DFT results

When Lu3Cu2FeO7 in P3m1 is calculated with r2SCAN+U, the G is 43 GPa and the tensile modulus is 118 GPa.